DFT results

According to r2SCAN+rVV10, Sc₅Se₄Te₄ (C2/m) has a net magnetic moment μ of 0.00 Bohr magnetons per atom.
At the PBEsol level, Ta₃VC₄ (tantalum vanadium carbide) (Pm3̄m) shows a density of 12.68 g cm⁻³, an energy relative to competing phases of 51 meV atom⁻¹ and a total density of states (TDOS) at EF of 0.42 per eV per atom.
At the r2SCAN level, CGaGeTi₂ (P2₁/m) shows a shear modulus G of 91 GPa and an E-modulus of 224 GPa.
At the r2SCAN level, a (110) slab of Cu₁₁Au₇Si₂ (copper gold silicide) (C2/m) shows a surface formation energy of 1.33 J m⁻².
According to r2SCAN, Pd₂PtSe (palladium platinum selenide) (Cmcm) has a compression modulus of 122 GPa.
At the r2SCAN level, a (010) slab of TlCoRhO₄ (thallium cobalt rhodium oxide) (Pmmn) shows a surface formation energy of 0.16 J m⁻².
At the r2SCANh level, AgBe₇S₁₆TlZn₇ (P1) shows a calculated minimum direct band gap of 1.83 eV, a calculated band gap including spin-orbit coupling of 1.84 eV, a density of 3.94 g cm⁻³ and an energy relative to competing phases of 50 meV atom⁻¹.
According to r2SCAN, Ag₄MgAl₃O₈ (silver magnesium aluminum oxide) (R3̄m) has a volume of 11.2 Å³ per atom.